barium aluminum niobate (Ba2AlNbO6) (Fm-3m), -2.4% uniaxial strain along [111] by HSE06+BSE -> binding energy E_bind of the lowest momentum-direct exciton 0.673 eV, BSE refractive index at 589 nm 2.261
zircon lutetium orthovanadate, -1.2% uniaxial strain along [001] by HSE06+BSE (remark: doubtful) -> binding energy E_bind of the lowest momentum-direct exciton 1.042 eV, BSE refractive index at 589 nm 2.195